Q: What does r2SCAN meta-GGA give for PtPb3 (P63/mcm)?
A: The magnetization M is 0.00 μB/atom.

Task: estimate the r2SCAN meta-GGA result for V2WO8 (Cm).
Answer: mean atomic volume 13.0 Å3/atom